[hybrid DFT (HSE06)] L10 IrNb, lutetium substitutional on niobium, 1 in every 16 substituted (remark: doubtful): energy of substitution = 0.31 eV
[DFT (r2SCAN)] monoclinic CaLa2CSn [P2/m], indium substitutional on tin, 1 in every 6 substituted: lattice parameter a = 5.063 angstrom, b-axis lattice constant = 5.206 angstrom, cell length c = 5.207 angstrom, mean dopant-site bond length (CN = 12) = 3.642 angstrom, relative variation of the volume per atom = 0.128 %